Sn on Si's site in Si2N2O (space group Cmc21) (charge -1, spin 1/2, about C1 symmetry, nucleus: Sn with 1 O at 2.02 Å and 3 N at 2.05 to 2.11 Å, part of the defect and with the most spin) was studied in hybrid DFT (HSE06) (remark: this charge is never the stable one; the isotropic part lacks core polarization), where its smallest-magnitude principal value of the ¹¹⁹Sn hyperfine tensor equals -12831 MHz, its intermediate-magnitude principal value of the ¹¹⁹Sn hyperfine tensor equals -12894 MHz and its principal ¹¹⁹Sn hyperfine coupling constant of largest magnitude equals -13422 MHz.
Within hybrid DFT (HSE06), the V_Sn defect in rutile SnO₂ (charge -3, spin 1/2, about C1 symmetry, nucleus: Sn with 6 O at 1.96 to 2.11 Å, 3.84 Å from the atom with the most spin) (remark: the isotropic part lacks core polarization) is found to have a smallest-magnitude principal value of the ¹¹⁹Sn hyperfine tensor of 11.1 MHz, an intermediate-magnitude principal value of the ¹¹⁹Sn hyperfine tensor of 12.5 MHz and a principal ¹¹⁹Sn hyperfine coupling constant of largest magnitude of 12.8 MHz.
Within hybrid DFT (HSE06), Sn on Si's site next to interstitial Fe in diamond cubic Si (space group Fd-3m) (charge +1, spin 3/2, about C2v symmetry, nucleus: Sn with 4 Si at 2.53 to 2.61 Å and 1 Fe at 2.76 Å, part of the defect, 2.76 Å from the atom with the most spin) (remark: the isotropic part lacks core polarization) is found to have a smallest-magnitude principal value of the ¹¹⁹Sn hyperfine tensor of -6.05 MHz, an intermediate-magnitude principal value of the ¹¹⁹Sn hyperfine tensor of -18.9 MHz and a principal ¹¹⁹Sn hyperfine coupling constant of largest magnitude of -83.6 MHz.
Within hybrid DFT (HSE06), Sn on Hf's site next to interstitial H in monoclinic HfO2 (space group P21/c) (charge 0, spin 1/2, about C1 symmetry, nucleus: Sn with 6 O at 2.05 to 2.34 Å, part of the defect and with the most spin) (remark: this charge is never the stable one; the isotropic part lacks core polarization) is found to have a smallest-magnitude principal value of the ¹¹⁹Sn hyperfine tensor of -25950 MHz, an intermediate-magnitude principal value of the ¹¹⁹Sn hyperfine tensor of -25961 MHz and a principal ¹¹⁹Sn hyperfine coupling constant of largest magnitude of -26168 MHz.
Within hybrid DFT (HSE06), the Sn_In–V_Zn center in InGaZnO₄ (space group No. 10) (Ga and Zn ordered in rows, charge 0, spin 1/2, on the In site with 6 O at a mean 2.19 Å, about C1 symmetry, nucleus: Sn with 6 O at 2.02 to 2.15 Å, part of the defect, 4.66 Å from the atom with the most spin) (remark: this charge is never the stable one; the isotropic part lacks core polarization) is found to have a smallest-magnitude principal value of the ¹¹⁹Sn hyperfine tensor of 14.8 MHz, an intermediate-magnitude principal value of the ¹¹⁹Sn hyperfine tensor of 16.4 MHz and a principal ¹¹⁹Sn hyperfine coupling constant of largest magnitude of 16.5 MHz.